Calculated properties

crystal & system & method & remark & binding energy of the Ti 2p3/2 photoemission line (zero at the Fermi level, calibrated using one measured line) [eV] \\
\hline
TiN(111) with a full NH adlayer extending the nitrogen sublattice & surface Ti atom (bonded to 3 N, and to 2 F of the adsorbate; 1.0 Å above the adsorbate-free surface's top heavy atom) beside reacted XeF2 (split into Xe (with no bond to the surface) and 2 × F (on Ti)), coverage 1.08 per nm² & PBEsol ΔSCF on r²SCAN+rVV10 geometries & its lab check passed, but had no case like this; an idealized termination; its calibration, in a metal, may not carry over; other products may be lower & 456.05 \\